formula	space group	theory	mass per unit volume [g/cm3]	decomposition energy (negative if stable) [meV atom⁻¹]	experiment
vanadium oxide (V₂O₅)	Fdd2, No. 43	PBEsol	2.06	34	V2O5 (orthorhombic, Pmmn): density 3.36 g/cm³